Simulation summary

## Ce:ZrO2 (monoclinic P21/c, 12.5% cation substitution, dopants clustered on adjacent sites), stress-free, Zr28Ce4O64 cell
r2SCAN+rVV10 results
mean Z* of Ce: 5.55 e
mean Z* of Zr: 5.36 e
mean Z* of O: -2.69 e